Au4In2Sn3BiSb2 (space group I-42m, #121) | GGA-PBEsol | longitudinal speed of sound in a polycrystal 2.986 km/s | transverse speed of sound in a polycrystal 0.980 km/s | elastic Debye temperature 113.3 K